[r²SCAN+rVV10] ordered GeSe0.25S0.75 (P-1), point defect Cr_i, ordered alloy: nearest-neighbour distance d_NN of Cr (neighbour: S), charge +3 = 2.35 Å, nearest-neighbour distance d_NN of Cr (neighbour: S), charge +2 = 2.34 Å, nearest-neighbour distance d_NN of Cr (neighbour: S), charge +1 = 2.39 Å, nearest-neighbour distance d_NN of Cr (neighbour: S), charge 0 = 2.27 Å, nearest-neighbour distance d_NN of Cr (neighbour: S), charge -1 = 2.28 Å
[r²SCAN+rVV10 with HSE06 band edges] rhombohedral Bi2Te3 (R-3m), W on Bi's site, with the pure elements as reservoirs (remark: not checked against measurements): midgap formation energy = 2.09 eV, lowest-formation-energy charge state at midgap = 0.00 e
[G0W0@ωB97X-D3(BJ)//ωB97X-D3(BJ)] gaseous SiF3(OEt), name: ethoxytrifluorosilane: electron binding energy of occupied level 1, numbered downward from the highest with degenerate levels taken together = 12.1 eV, electron binding energy of occupied level 2, numbered downward from the highest with degenerate levels taken together = 12.7 eV, electron binding energy of occupied level 3, numbered downward from the highest with degenerate levels taken together = 14.1 eV, electron binding energy of occupied level 4, numbered downward from the highest with degenerate levels taken together = 14.4 eV, electron binding energy of occupied level 5, numbered downward from the highest with degenerate levels taken together = 15.2 eV, electron binding energy of occupied level 6, numbered downward from the highest with degenerate levels taken together = 15.7 eV
[transition-state theory on r²SCAN+rVV10] Si(100)(2×1)-H, one H atop each dimer atom, etch step (*Ge)(*Si)(*SiH)SiF + HF(g) + H2O(g) → (*Ge)(*Si)SiF2 + *SiH2 + H2O(g) (HF breaking the Si-Si dimer bond, with H2O as the proton's relay; Ge in place of one of the site's Si neighbours), 1.18 nm^2 surface supercell (remark: this method missed its lab check on barriers): log10 of the surface reaction rate constant in s⁻¹ at 25 °C, from the adsorbed state = -5.3, log10 of the surface reaction rate constant in s⁻¹ at 600 °C, from the adsorbed state = 6.1
[r²SCAN with half a core hole] a-GaZnO (Ga:Zn = 1:1), O atom (of a hydroxyl; neighbours Ga at 1.87 Å (which has 4 O), Zn at 2.00 Å (4 O); H at 0.966 Å; 0.97 Å from the defect) at interstitial H (charge +1; as a hydroxyl; nearest metals Ga at 2.4 Å, Zn at 2.6 Å, Ga at 3.2 Å, Zn at 3.4 Å and Zn at 3.6 Å), 1 eV line broadening, absolute energy scale set by the measured peak of ZnO (remark: not checked against measurements; a learned potential made the glass; includes a lasting rearrangement of the glass): cross section at the 1st of 3 maxima in the O K-edge NEXAFS spectrum = 1.17 Mb, σ_abs at O K-edge peak 2 of 3 = 1.25 Mb, peak absorption cross section σ_peak at the oxygen K edge (3rd peak out of 3) = 0.44 Mb
[RPBE//rev-vdW-DF2] bond scission in Si2H6* giving SiH3SiH2* + H* on Si-terminated tetragonal WSi2(112) after adsorption of an additional 14.5 Si atoms nm⁻², cell cross-section 1.24 nm^2 (remark: the surface itself rearranges; the layer rearranges into a lower form than its reference; an adsorbed state may be short-lived; the search may have missed a lower arrangement of the layer): E_a from the adsorbed reactant = 0.49 eV
[PBE0-D3(BJ) on r²SCAN+rVV10 geometries] normal-density amorphous SiO2 generated by bond switching, reaction Si-O + H2 → Si-H + H-O of one molecule with one Si-O bond, one site chosen for a low-lying TS, d(Si–O) = 1.64 Å, ∠Si–O–Si = 129°, 4 O on the attacked Si, 2 Si on the leaving O (remark: barely checked against measurements; the glass is a bond-switching model; probably about 0.2 eV too low, to judge by coupled cluster on molecules): energy of the activated complex relative to the free gas and the bare glass = 1.94 eV, transition-state energy above the molecule's lowest state beside the bond = 2.07 eV
[DFT (PBEsol)] (0001)-oriented β-Si3N4 with 6.0 NH2 and 6.0 NH surface species per nm², band of the bend of NH bonded to two Si (mixed with the wag of CH2 bonded to C and Si; one mode per cell) at the reacting site after the step N-H* + Si(nPr)(OMe)3 → N-Si(nPr)(OMe)2* + MeOH, supercell cross-section 1.5 nm² (remark: such values missed their lab check in r2SCAN+rVV10; the product may have lower forms): harmonic vibrational frequency = 1194 cm⁻¹
[hybrid DFT (HSE06)] hexagonal GaN, point defect Ag_Ga, charge +1, spin 3/2, about C3v symmetry, nucleus: N with 4 Ga at 1.93 to 1.96 Å, 4.93 Å from the atom with the most spin, mean of 6 alike: a_iso(¹⁴N) = 0.92 MHz, nitrogen-14 anisotropic hyperfine parameter (A∥ − a)/2 = 0.66 MHz, C_Q(¹⁴N) = 0.17 MHz, EFG asymmetry parameter η = 0.38, local spin population from Voronoi analysis = 0.034 electrons, site-projected net spin of s character (PAW sphere) = 0.002 electrons
[r²SCAN with half a core hole] a-GaZnO (Ga:Zn = 1:5), O atom (neighbours Ga at 1.91 Å (which has 4 O), Zn at 1.92 Å (4 O), Zn at 1.97 Å (3 O), Zn at 2.06 Å (3 O); 2.77 Å from the defect) at an O vacancy (charge 0; the missing O was bonded to 4 Zn; nearest metals Zn at 1.6 Å, Zn at 1.7 Å, Zn at 1.7 Å, Zn at 1.9 Å and Zn at 3.7 Å), 1 eV line broadening, absolute energy scale set by the measured peak of ZnO (remark: such values missed their lab check; a learned potential made the glass): onset energy of the oxygen K-edge NEXAFS spectrum at the 0.25 Mb level = 531.69 eV, O K-edge XAS intensity-weighted average energy (IWAE, 528–548 eV) = 539.25 eV, location of the 1st of 2 maxima in the O K-edge absorption cross-section = 537.5 eV, O K-edge NEXAFS peak energy (2nd peak out of 2) = 545.8 eV
[r²SCAN+rVV10 on rescaled rev-vdW-DF2 geometries] interstitial N in the W(100) subsurface, 1.2 N/nm², most stable site at a depth of 2.15–4.3 Å (remark: the same calculation in rev-vdW-DF2 missed its lab check on pure metals): ΔE_abs for NH3(g) → N(abs) + 3/2 H2(g) (negative if exothermic) = 1.98 eV, E − E(N on surface) = 3.14 eV
[LAK on r²SCAN geometries] amorphous In-Ga-Zn oxide (In:Ga:Zn = 1:3:6), Zn atom (bonded to 4 O; 2.77 Å from the defect) at an O vacancy holding two H (charge 0; as two H on metals; the missing O was bonded to 4 Zn; nearest metals Zn at 1.8 Å, Zn at 2.1 Å, Zn at 2.4 Å, Zn at 2.8 Å and Ga at 3.4 Å) (remark: such values missed their lab check; a learned potential made the glass): ⁶⁷Zn quadrupole coupling C_Q (eQV_zz/h) = 39.4 MHz
[DFT (r2SCAN)] near-interface C_O plus F in an a-SiO2/a-InGaZnO4 stack, in the amorphous InGaZnO4, 1.7 Å away from interface 1 (remark: one site in one model; includes a wider rearrangement of the stack; an unsure charge correction; its depth differs with its charge; not checked against measurements): F binding energy with E_F at the valence band edge of a-InGaZnO4 (free-atom reference, positive = bound) = 2.27 eV, binding energy with respect to atomic F (positive = exothermic binding) at E_F = E_V + E_g/2 of amorphous InGaZnO4 = 3.02 eV, E_bind of F (isolated-atom reference, positive = stable against loss of the atom), E_F at the amorphous InGaZnO4 CBM = 3.78 eV
[LC-ωPBE] missing O atom near the SiO2-on-4H-SiC interface on the polar faces (model 4), 3.3 Å into the amorphous SiO2 from interface 1, the Si face, (0001), of 4H-SiC against SiO2, total charge 0, reaction: Si-Si + a free H atom → Si• + H-Si, or a bridge of H (remark: one path at one site in one model; may include a change elsewhere in the stack; not checked against measurements): transition-state energy with respect to the separated neutral site and free H atom = 0.07 eV, E_fin relative to the isolated neutral site and a free H atom = -2.40 eV
[DFT-LDA] a parallel bilayer of CdI2-type ZnBr2 on ZrS2 midway between AbC AbC and AbC BcA stacking, sites lettered from the bottom, anions in capitals, strained to a common lattice (remark: not checked against measurements): relative stacking energy (AbC AbC taken as zero) = 18.64 meV per unit cell, perpendicular distance between facing atomic planes of neighbouring layers = 3.098 Å, change in electrostatic potential from the bottom vacuum to the top vacuum = 129.2 mV
[RPBE//r²SCAN+rVV10] solid ZnF2 (P42/mnm), etch reaction ZnF2(s) + CH3CN(g) → ZnF2(CH3CN)(g) (remark: only r2SCAN+rVV10 has a lab check's verdict): net reaction energy per atom removed = 0.88 eV
[r²SCAN+rVV10//rev-vdW-DF2] SiHCl3 adsorbed on Si-terminated IrSi(011) (axes b < a < c) precovered with 7.6 Si per nm², 1.57 nm² cell (remark: the same calculation in rev-vdW-DF2 missed its lab check on clean surfaces): adsorption energy (negative values indicate binding) = -0.47 eV, ΔΔE_ads vs. clean surface (positive = weaker binding) = 0.07 eV
[r²SCAN ΔSCF on HSE06 geometries] HfO2 on Si(001) with an interfacial SiO2 layer, O atom (bonded to 4 Hf at 2.06 to 2.56 Å; 1.1 Å from the defect's centre; 1.9 Å into the amorphous HfO2 from the SiO2/HfO2 interface nearest the channel's upper face) at an O vacancy (charge +2; 1.6 Å into the amorphous HfO2 from the SiO2/HfO2 interface nearest the channel's upper face) in a stack (remark: atoms' shifts narrowly missed their lab check; one small model of the interface; includes a wider rearrangement of the stack; atoms move off their sites; the defect has rebonded away from its first site; a final state kept from drawing electrons into an empty level; includes this model's interface dipole): ΔBE of O 1s (reference: mean line inside the a-SiO2 on top of the channel, defect absent) = -1.05 eV
[RPBE on r²SCAN geometries] Ta5N6 (P63/mcm), Na migration by the interstitial mechanism (remark: not checked against measurements; a lower path may be missing; may be a little too low, as the path may rely on the cell's periodic images): migration barrier within the (001) plane = 4.68 eV, upper bound on the 3D migration barrier = 7.99 eV, transition-state solution energy of Na, highest saddle, vs. elemental bulk Na = 5.58 eV
[r²SCAN+rVV10] MoS2 (P63/mmc), 2H, (0001)[2-1-10] shear, all other stress components relaxed: d(Mo–S) of the most stretched bond at shear strain γ = 7.9% = 2.405 Å, d(Mo–S) of the most stretched bond at shear strain γ = 8.8% = 2.405 Å, d(Mo–S) of the most stretched bond at shear strain γ = 10.5% = 2.405 Å
[PBEsol on r²SCAN geometries] Pt(111)/monoclinic HfO2(010)/Pt(111) stack, interstitial N (1.2 Å outside the electrode's outer plane; nearest its centre are N at 0.0 Å, Pt at 2.0 Å and Pt at 2.0 Å) in a stack (remark: atoms' shifts narrowly missed their lab check; one small model of the interface): defect-induced O 1s core-level binding-energy shift without final-state effects, for an individual atom 3.9 Å from the defect centre = 0.03 eV
[DFT (r2SCAN)] polar orthorhombic (Pca21) Hf0.5Zr0.5O2 with Zn on 3.12% of the cation sites and compensating vacancies on 1.56% of the O sites, (001) film at +2% biaxial strain, one quasi-random Zr16Hf15ZnO63 cell, uniform polarization reversal with the polar and spacer layers swapping roles (remark: the same calculation in r2SCAN+rVV10 missed its lab check; real films switch at far lower fields): intrinsic coercive field from the maximum slope of the switching path, forward = 24.9 MV/cm, intrinsic coercive field from the maximum slope of the switching path, backward = 21.7 MV/cm
[hybrid DFT (HSE06)] 4H-SiC, Cl_C-N_C, global-minimum configuration found for each charge state (remark: not checked against measurements): Ω_rel for q = +2 with E_F at the valence-band maximum = 11.5 Å3, V_rel (q = +2, E_F = CBM) = 12.2 Å3, rate of change of the formation energy with equibiaxial tensile strain in (001), charge +2, Fermi level at the top of the valence band = -376 meV/%, strain derivative of the defect formation energy for uniaxial stress along [100] (tensile strain positive), charge state +2, E_F at the VBM, minimum over defect orientations = -287 meV/%, formation energy change per unit tensile strain under [100] uniaxial stress, highest value over orientations, q = +2, E_F at the valence band maximum = -65 meV/%
[hybrid DFT (HSE06)] rutile SnO2 (P42/mnm), Ni on Sn's site, charge -1, spin 3/2, about D2h symmetry, nucleus: Sn with 6 O at 2.05 to 2.09 Å, 3.67 Å from the atom with the most spin, mean of 4 alike (remark: the ground state is unsure; the isotropic part lacks core polarization): smallest-magnitude ¹¹⁹Sn A-tensor principal component = -0.47 MHz, intermediate-magnitude principal component of the tin-119 hyperfine interaction = 3.38 MHz, largest-magnitude principal value of the ¹¹⁹Sn hyperfine tensor = 3.68 MHz